With GAM, we obtain for Al2CoS4 [I41/amd] (remark: not the ground state) a max. atomic spin moment ms of 2.342 Bohr magnetons.